First-principles data

Calculations on the reaction H* + H* → H2(g) (recombinative desorption) at neighbouring atoms of two dimers in one row (Si-H and Si-H) on otherwise uncovered Si(001)-2×1 surface, one Ge atom buried just below the reacting site (2.36 nm² surface cell) with transition-state theory on RPBE//r2SCAN+rVV10 (remark: r2SCAN+rVV10 missed its lab check on barriers; a bare dimer is flat rather than buckled in some state) yield a log10(k/s⁻¹) at 400 °C of -0.9, a log10(k/s⁻¹) at 600 °C of 2.6, a log10(k/s⁻¹) at 800 °C of 4.8 and a log10(k/s⁻¹) at 1000 °C of 6.3.